DFT results

## yttrium calcium sulfide (Y2CaS4) (space group Fd-3m)
LAK results
electron band mass: 0.55 m_e